Simulation summary

At the r2SCAN, of the electrons alone, at long wavelengths level, ordered Sc$_{0.125}$Ga$_{0.875}$N in Cm, No. 8 shows a double refraction of 0.028 and a refractive index of 2.368.